Computed values

PbHg3S4 (I-42m) | DFT (PBEsol) | B_0 53 GPa
CdCu6In (P-6m2) | hybrid DFT (HSE06) | B_0 103 GPa
CdMg3Se3Te (R3m) | DFT (PBEsol) | B_0 45 GPa
Ta6IrPd (I4/mmm) | DFT (PBEsol) | B_0 235 GPa
Ba3LaO4 (C2/m) | HISS | B_0 89 GPa
Zr2AgAuZn2 (P-6m2) | PET-MAD-S 1.6 (machine-learned potential) | B_0 104 GPa
Sn3VS7Te (P3m1) | rVV10 | B_0 36 GPa
ordered Zr0.75Hf0.25Al2 (P3m1) | DFT (PBEsol) | B_0 121 GPa